Compound & Space group & System & Functional & Density of states within about 0.2 eV of the Fermi level [states/eV per atom] \\
\hline
intermetallic Ba$_2$SnBi$_2$(001) slab & #71 & t$_{film}$ = 15.3 Å & hybrid DFT (HSE06) & 0.470 \\